Simulation summary

Task: estimate the PBEsol result for Ca(Ba) in orthorhombic barium hydride (1 in 8).
Answer: theoretical widest gap near the Fermi level 2.320 eV and theoretical gap between filled and empty levels 2.320 eV

Q: What does PBEsol+D3(BJ) give for ordered In0.4Ga0.4Al0.2As0.4P0.6 (Cm)?
A: The mean electron mass is 0.07 electron masses.